Simulation summary

[PBEsol (partly with r2SCAN force constants) + T-matrix and Boltzmann transport] 3C-gallium(III) phosphide, substitutional aluminum impurity at the gallium site, neutral charge state, defect density 1×10²⁰ cm⁻³ (remark: the same calculation in r2SCAN missed its lab check): κph at T = 200 K = 108 W/(m K), κph at T = 400 K = 51.8 W/(m K), κph at T = 600 K = 32.6 W/(m K)
[DLPNO-CCSD(T)/CBS//B3LYP-D4 plus ωB97M-V/SMD solvation] solution-phase reaction H3PO4 + As(OH)2(OAs(OH)2) = P(O)(OH)2(OAs(OH)2) + As(OH)3 (forward direction, solvent: water), non-ionized species at 1 mol·L⁻¹ in pure water, solvent not modeled explicitly (remark: checked against only a few measurements): G(products) − G(reactants) at 25 °C = -14.3 kJ mol⁻¹
[RPBE//rev-vdW-DF2] dissociation step *AlH(CH3)I → *AlHI + *CH3 on the (111) facet of Al3Sc terminated by both Al and Sc: energy barrier for the surface reaction from the adsorbed initial state = 0.95 eV, transition-state energy referenced to the vapour-phase reactant = -0.17 eV
[HSE06 on r2SCAN geometries] amorphous gallium zinc oxide with an atomic Ga:Zn ratio of 1:2, O atom (neighbours Ga at 1.84 Å (which has 4 O), Zn at 1.96 Å (4 O), Zn at 2.01 Å (4 O); H at 2.17 Å; 2.17 Å from the defect) at interstitial H (charge 0; as H on metal; nearest metals Zn at 1.8 Å, Zn at 2.3 Å, Zn at 2.4 Å, Ga at 2.7 Å and Ga at 2.8 Å) (remark: a learned potential made the glass; the structure isn't a minimum in HSE06; this form is never the stable one in HSE06): s-orbital spin population in the atom's PAW sphere = 0.008 electrons, α minus β p-electron population in the atom's PAW sphere = 0.170 electrons
[ωB97X-D3(BJ)] product complex of the gas-phase silylation Ni(CH2CHCH2)Cp + SiH4 → Ni(SiH3)Cp + CH3CHCH2, spin-zero state: H-C bond distance (bond that forms during the reaction) = 1.10 angstrom, H-C MBO (bond formed on reaction) = 0.96
[PBEsol ΔSCF on r2SCAN+rVV10 geometries] adsorbate-free (111) surface of CoSi2 with Si/Co/Si as its top three atomic layers, N atom (bonded to H, C and Si) of intact adsorbed SiH2(NHtBu)2, θ = 0.91 nm⁻² (remark: not checked against measurements; at best metastable, as a reacted form is lower): core-level N 1s binding-energy shift (relative to N bonded to H, C and Si in gaseous SiH2(NHtBu)2, after adding the adsorbate-free surface's work function) = -0.26 eV
[DFT (r2SCAN)] tetragonal P42/nmc HfO2 with Ce substituting 6.25% of the cations, on a (111) polar-phase template at +3% epitaxial strain, in its own energetically favored orientation, one Hf30Ce2O64 quasirandom configuration (remark: not checked against measurements; the tetragonal cell is distorted, and is tetragonal only on average): average high-frequency dielectric constant ε∞ = 4.84
[transition-state theory on r2SCAN+rVV10] amorphous carbon-doped silicon oxide (SiCOH) with a methyl/Si molar ratio of two thirds (represented by Si27C18O45H54), one CO2 molecule (remark: not checked against measurements; the glass is a bond-switching model; uncertain by an order of magnitude or more; a real film may be far more permeable; in some cells one of the path's saddles is unconfirmed, so the barrier may be too low, or a lower path may be missing, or what the saddle joins is unconfirmed, or the top is approximate, as no saddle converged): log10 of the permeation coefficient in mol/(m·s·Pa) (low-pressure limit, 25 °C, median of 5 cells) = -15.4, log10 of the permeation coefficient in mol/(m·s·Pa) (low-pressure limit, 200 °C, median of 5 cells) = -15.2, log10 of the permeation coefficient in mol/(m·s·Pa) (low-pressure limit, 400 °C, median of 5 cells) = -15.1
[HISS] 4H-SiC (P63mc), interstitial Si, net spin 1 μB at charge +3 and 0 μB at charge +2 (remark: one charge is never the lowest (negative U)): mass-weighted structural difference ΔQ = (Σ mi ΔR_i²)^½ between charge states +3 and +2 = 0.69 amu^½ Å, max. atomic displacement, +3/+2 = 0.06 angstrom
[BEEF-vdW on rev-vdW-DF2 geometries] pristine (110) facet of Mo, ordered monolayer of the phosphonic acid C11H25O4P (R-PO(OH)2 → RPO3H* + ½ H2, R = 11-hydroxyundecyl) (remark: this kind of calculation missed its lab check): energetically most favorable coverage on a per-molecule basis (out of 3.58, 4.09 and 4.77) = 4.77 molecules/nm²
[HSE06 on r2SCAN geometries] amorphous indium zinc oxide with an atomic In:Zn ratio of 1:1, O atom (bonded to 1 In and 2 Zn; 2.93 Å from the defect) at an O vacancy holding one H (charge -1; as H on metal; the missing O was bonded to 2 In and 1 Zn; nearest metals In at 1.9 Å, Zn at 2.1 Å, In at 2.2 Å, In at 3.2 Å and Zn at 3.6 Å) (remark: such values missed their lab check; a learned potential made the glass; the structure isn't a minimum in HSE06; it may ionize in a larger cell; metals trap two of the electrons, and in HSE06 such forms are almost never as stable as charge +1): NQCC C_Q for ¹⁷O = 4.52 MHz
[ωB97M-V//ωB97X-D3(BJ)] the gas-phase dissociative ionization e⁻ + Ta(CH2Ph)Cl4 → Ta(CH2Ph)Cl3⁺ + Cl + 2 e⁻ (remark: not checked against measurements): thermochemical threshold at 0 K = 10.09 eV
[r2SCAN with semicore states] In-Ga-Zn oxide (amorphous, 2:1:2 metal atomic ratio), In atom (bonded to 6 O at 2.06 to 2.38 Å), melt-quench model no. 1, without defects (remark: such values missed their lab check, which had only other elements; a learned potential made the glass): ¹¹⁵In C_Q = -297 MHz
[DFT (r2SCAN)] amorphous In-Ga-Zn oxide (In:Ga:Zn = 1:3:2), Ga atom (neighbours O at 1.82, 1.84, 1.84 and 1.86 Å; nearest metal Zn at 2.99 Å; 4.45 Å from the defect) at an O vacancy (charge +1; the missing O was bonded to 2 Ga and 2 Zn; nearest metals Zn at 1.4 Å, Ga at 1.8 Å, Zn at 2.3 Å, Ga at 2.3 Å and Ga at 3.4 Å) (remark: a learned potential made the glass; this form is never the stable one in HSE06): s-orbital spin population in the atom's PAW sphere = 0.003 electrons, α minus β p-electron population in the atom's PAW sphere = 0.002 electrons, d spin density integrated over the atom's PAW sphere = 0.001 electrons
[RPBE//rev-vdW-DF2] the reaction Ru(C6H6)* → Ru* + C6H6* on Ru(0001) (remark: this method puts whole depositions too far uphill): ΔE of reaction with adsorbates at infinite separation = 0.34 eV
[DFT (LDA)] Pca2₁ HfO2 with 6.25% Si on the cation sites, on a (001) polar-phase template at -1% epitaxial strain, in its own energetically favored orientation, one Hf30Si2O64 quasirandom configuration (remark: not checked against measurements): film energy relative to the polar orthorhombic phase (Pca2_1) film = 0.0 meV per formula unit
[r2SCAN+rVV10] Mg-doped tetragonal (P42/nmc) Hf0.5Zr0.5O2 with Mg on 3.12% of cation sites and compensating vacancies on 1.56% of O sites, on a (111) polar-phase template at -3% epitaxial strain, in its own energetically favored orientation, one Zr16Hf15MgO63 quasirandom configuration (remark: this method missed its lab check; the tetragonal cell is distorted, and is tetragonal only on average): average low-frequency dielectric constant at constant strain = 24.8, clamped out-of-plane static dielectric constant, with the fourfold axis tilted about 55° from the normal = 24.0, ε_min^S (static, smallest principal value) = 16.8, intermediate principal low-frequency dielectric constant at constant strain, ionic plus electronic = 25.5, largest principal low-frequency dielectric constant, clamped (fixed strain) = 32.2
[PBE0-D3(BJ)//ωB97X-D3(BJ)] gas-phase reaction CoCp(CO)2 + Si(OH)(NH2)3 → Co(OSi(NH2)3)(CO)2 + CpH, second reactant: a molecular model of a silanol on nitride; surface modeled: silicon nitride (remark: not checked against measurements; another of the model's groups binds in the highest saddle, which may lie too low; part of the path wasn't followed, so the barrier may be higher): activation enthalpy ΔH‡ at 298 K for the singlet pathway from isolated reactants = 108.2 kJ mol⁻¹
[LAK + Boltzmann transport with a constant mean free path] MgAg2Cd (No. 225), r2SCAN-relaxed structure (remark: the same calculation in r2SCAN missed its lab check): normal Hall coefficient at 295 K (low field, negative for n-type conduction) = 0.608 ×10⁻¹⁰ m³/C
[LC-ωPBE] a Si dangling bond (backed by two N and one O) near the interface of Si2N2O on Si(001), 3.5 Å into the amorphous Si2N2O from interface 1, total charge 0, reaction: Si• + H2 → Si-H + H (remark: one path at one site in one model; not checked against measurements): IS energy referenced to the separated reactants, neutral dangling bond and gas-phase H2 = 0.66 eV, energy of the transition state with respect to the neutral dangling bond plus free H2 = 0.91 eV, formation energy of the final state from the neutral dangling bond and gas-phase H2 = 0.73 eV, asymptotic reaction energy (separated reactants to separated products) = 0.39 eV
[detailed balance with unit sticking on r2SCAN+rVV10//rev-vdW-DF2] SiHBr3 adsorbed on the Si-terminated C54 TiSi2(111) surface (remark: the same calculation in rev-vdW-DF2 missed its lab check on binding energies; some starts fell apart, so it may be short-lived): log₁₀ of the desorption rate coefficient in s⁻¹ at 200 °C = 12.5, log₁₀ of the desorption rate coefficient in s⁻¹ at 300 °C = 13.1, log₁₀ of the desorption rate coefficient in s⁻¹ at 400 °C = 13.6
[HSE06 + Boltzmann transport with a constant relaxation time] Ca2Pd2Ag (Immm), r2SCAN structure, axes a < b < c (remark: the same calculation in r2SCAN missed its lab check on Hall coefficients for a constant mean free path): ordinary low-field Hall coefficient RH for B ∥ a at 295 K (negative for electrons) = -2.25 ×10⁻¹⁰ m³/C, ordinary Hall coefficient R0 at 295 K in a weak field parallel to b (negative for electron-like carriers) = -3.72 ×10⁻¹⁰ m³/C, ordinary part of the weak-field Hall coefficient at 295 K for H//c (RH < 0 if electron-like) = -1.39 ×10⁻¹⁰ m³/C, ordinary ⟨RH⟩ (295 K, B → 0, orientation average) = -2.45 ×10⁻¹⁰ m³/C
[r2SCAN+rVV10] polar orthorhombic (Pca21) ZrO2 with Ge on 6.25% of the cation sites, with the dopants filling adjacent cation planes in turn, normal to the polar phase's b axis, stress-free, Zr30Ge2O64 cell, single domain, axis 1 the long one and 3 along the polarization as counted from fluorite: frozen-ion piezoelectric stress coefficient e33 = 0.61 C/m2, internal-relaxation part of the piezoelectric stress coefficient e33 = -2.87 C/m2, clamped-ion elastic stiffness C33 = 439 GPa
[r2SCAN+rVV10] SiMe3(NMe2) adsorbed on bare β-Si3N4(0001), coverage 0.67 per nm², intact (remark: the surface is metastable, as it has a lower form; at best metastable, as a reacted form is lower in r2SCAN+rVV10): Bader charge on the adsorbate (net, positive for electron loss) = 0.02 e, vacuum level shift upon adsorption = -1.18 eV
[r2SCAN ΔSCF on r2SCAN+rVV10 geometries] amorphous Al2O3 with 7.2 OH per nm², surface O atom (bonded to 2 Al; 4.9 Å below the adsorbate-free surface's top heavy atom) beside reacted CF2 (turned into CH2F2O (with H2O from the slab, with no bond to the surface)), coverage 0.90 per nm² (remark: its lab check passed, but had no case like this; one small patch, and a learned potential made the glass; the surface is metastable, as it has a lower form; other products may be lower): O 1s core-level binding energy (CLBE, from the surface's pre-adsorption vacuum level, aligned to one measured peak) = 534.59 eV, binding energy offset of the oxygen 1s photoemission peak from the substrate's own peak = -1.44 eV, initial-state contribution to the O 1s core-level shift relative to the substrate peak = -1.38 eV, O 1s core-level shift from the substrate line (final-state part only) = -0.06 eV
[r2SCAN-D4/SMD//B3LYP-D4 with 12 explicit outer waters] ligand substitution in water (C2H2O2S²⁻ + [Ru(H2O)6]³⁺ ⇌ [Ru(C2H2O2S)(H2O)4]⁺ + 2 H2O), ligand, in any protonation state: thioglycolate (remark: the same calculation in ωB97M-V/SMD missed its lab check; the method's mean absolute error on like measurements is 1.9 log units): decadic logarithm of the complexation constant at 25 °C = 26.9
[optB88-vdW//rev-vdW-DF2] adsorbate layer of SiH on Mo3Si(110) with Si termination, slab area 1.35 × 10⁻¹⁴ cm² per cell (remark: not checked against measurements): mean energy of formation per adsorbate from SiH4(g) and H2(g) at 14.0 per nm² = -0.09 eV
[PBE0-D3(BJ)] gas-phase reaction W(OMe)5 → W(OMe)4 + OMe: W-O internuclear distance to the outgoing ligand in the undissociated reactant = 1.936 angstrom, total Wiberg-Mayer bond order to the dissociating ligand = 0.80, compliance-based force constant of the bond that breaks = 331 N/m, atoms-in-molecules (AIM) charge on the leaving ligand in the reactant = -0.59 e, ΔE_elec for dissociation into unrelaxed fragments = 469 kJ mol⁻¹
[DFT (r2SCAN)] amorphous gallium zinc oxide (1:5 Ga:Zn) with one O replaced by N, charge 0, with N bonded to Zn at 1.89 Å, Zn at 1.95 Å, Zn at 1.96 Å, Zn at 2.14 Å (remark: a learned potential made the glass): Bader charge of that N = -1.20 e
[transition-state theory on rev-vdW-DF2//r2SCAN+rVV10] amorphous SiO2 with 4.1 OH per nm², etch step (*O)3Si(OH) + HCOOH(g) → (*O)2Si(OCHO)(OH) + *OH (HCOOH breaking the Si-O back bond), at the Si that starts bonded to O at 1.59, O at 1.62, O at 1.64 and O at 1.65 Å, whose 1.62 Å bond breaks, 1.45 nm² cell (remark: r2SCAN+rVV10 missed its lab check on barriers; one patch of a glass that a learned potential made; one site of one small amorphous model; the saddle may be that of another motion; the surface is metastable, as it has a lower form): log10(r/s⁻¹) for barrier crossing per vacant site from the gas at 1 Torr and 250 °C = -4.7, log10(r/s⁻¹) for barrier crossing per vacant site from the gas at 1 Torr and 600 °C = -2.3, base-10 logarithm of the first-order rate constant in s⁻¹ for reaction of the adsorbed reactant at 25 °C = -11.1, base-10 logarithm of the first-order rate constant in s⁻¹ for reaction of the adsorbed reactant at 250 °C = -1.1, base-10 logarithm of the first-order rate constant in s⁻¹ for reaction of the adsorbed reactant at 600 °C = 4.3
[DFT (r2SCAN)] Gd-substituted wurtzite AlN (33.3% cation-site substitution), (0001) film, in-plane biaxial strain -1%, a single quasi-random Al32Gd16N48 configuration (remark: the same calculation in r2SCAN+rVV10 missed its lab check): k_t² = 7.3 %
[rev-vdW-DF2] SiH3SiH2* on Si-terminated tetragonal MoSi2(112) precovered with 16.9 Si*/nm², slab area 1.24 × 10⁻¹⁴ cm² per cell (remark: the surface itself rearranges; the layer rearranges into a lower form than its reference; the layer has a lower arrangement that the search missed): shortest bond from adsorbate Si to surface Si = 2.36 angstrom, r_max(Si–H), adsorbate-internal bonds = 1.50 angstrom, r(Si–Si) within the adsorbate = 2.36 angstrom